Calculated properties

formula	space group	functional	result
PtGaSn	F-43m, no. 216	r²SCAN	single-crystal elastic constant C11 154 GPa; single-crystal elastic constant C12 100 GPa; single-crystal elastic constant C44 29.0 GPa
Cs<sub>3</sub>TcH<sub>8</sub>	I-42m, no. 121	r²SCAN	single-crystal elastic constant C11 41.8 GPa; single-crystal elastic constant C12 8.8 GPa; single-crystal elastic constant C13 15.3 GPa; single-crystal elastic constant C33 33.1 GPa; single-crystal elastic constant C44 9.6 GPa; single-crystal elastic constant C66 3.9 GPa
MgIrGa	I212121	r²SCAN	reflectance at a wavelength of 450 nm 48 %; reflectance at a wavelength of 550 nm 51 %; reflectance at a wavelength of 633 nm 55 %; reflectance at a wavelength of 650 nm 56 %
RbTlMgI<sub>4</sub>	P2<sub>1</sub>/m, no. 11	r²SCAN+rVV10	average Bader volume per Rb atom 30.6 Å³; average Bader volume per Tl atom 33.8 Å³; average Bader volume per Mg atom 6.9 Å³; average Bader volume per I atom 56.1 Å³
AgSn<sub>5</sub>Sb<sub>4</sub>	I4/mmm, no. 139	r²SCAN+rVV10	cell volume per atom 27 Å³ per atom
MgInGaTe<sub>4</sub>	I-4, no. 82	r²SCAN+rVV10	incompressibility 30 GPa
ordered LiHf<sub>0.5</sub>Zr<sub>0.5</sub>PtGa	P-4m2, no. 115	r²SCAN	Hf–Pt nearest-neighbor distance 2.71 Å; Pt–Ga nearest-neighbor distance 2.71 Å; Li–Ga nearest-neighbor distance 2.72 Å; Li–Hf nearest-neighbor distance 2.72 Å; Li–Zr nearest-neighbor distance 2.73 Å
RhTi3Te6	R-3	r²SCAN	Drude plasma frequency 2.29 eV; rms electron group velocity at E<sub>F</sub> 2.91 ×10⁵ m/s; ρλ 29.0 ×10⁻¹⁶ Ω m²; smallest principal plasma frequency 2.14 eV; largest intraband plasma frequency 2.37 eV; ρλ along the most favorable axis 27.5 ×10⁻¹⁶ Ω m²
Zr<sub>2</sub>AlSn	P2<sub>1</sub>/m, no. 11	r²SCAN	CIE 1976 lightness 75; a* value 0.00; CIE b* 5; CIELAB chroma 5
Fe<sub>5</sub>O<sub>8</sub>	C2/m, no. 12	HSE06	largest absolute integrated magnetization in any Fe atomic sphere 3.96 Bohr magnetons; largest absolute integrated magnetization in any O atomic sphere 0.18 Bohr magnetons
Ca<sub>2</sub>Mg<sub>3</sub>Ga<sub>2</sub>	C2/m, no. 12	r²SCAN	incompressibility 40 GPa
AgTaF<sub>6</sub>	R-3, no. 148	r²SCAN	electron effective mass in the ab plane 4.6 m_0; c-axis electron effective mass 3.6 m_0
CrRh<sub>5</sub>Zn<sub>2</sub>	I4/mmm, no. 139	r²SCAN	Cr 3d PDOS at E<sub>F</sub> (states/eV/Cr atom) 0.97; Rh 4d PDOS at E<sub>F</sub> (states/eV/Rh atom) 0.70; Zn 3d PDOS at E<sub>F</sub> (states/eV/Zn atom) 0.016
La<sub>3</sub>AsSe<sub>6</sub>	Cmc2<sub>1</sub>, no. 36	r²SCAN	band gap E<sub>g</sub> neglecting spin-orbit coupling (r2SCAN) 1.66 eV
Sc<sub>5</sub>SiO<sub>5</sub>	C2/m, no. 12	r²SCAN	interband ε<sub>2</sub> at 0.5 eV 3.9; interband ε<sub>2</sub> at 0.75 eV 2.3; interband ε<sub>2</sub> at 1 eV 1.5; interband ε<sub>2</sub> at 1.25 eV 2.1; interband ε<sub>2</sub> at 1.5 eV 2.9; interband ε<sub>2</sub> at 2 eV 3.7
Ru6GaAl5	Immm	r²SCAN	interband ε<sub>2</sub> at 0.5 eV 28; interband ε<sub>2</sub> at 0.75 eV 8.4; interband ε<sub>2</sub> at 1 eV 4.0; interband ε<sub>2</sub> at 1.25 eV 2.3; interband ε<sub>2</sub> at 1.5 eV 1.4; interband ε<sub>2</sub> at 2 eV 2.3